Task: estimate the PW91 result for AlB2P3 (space group #156) (uniaxial [0001] strain of -0.5%) (remark: doubtful: the gap is so narrow that the bands may be inverted).
Answer: CBM effective mass 0.39 m_e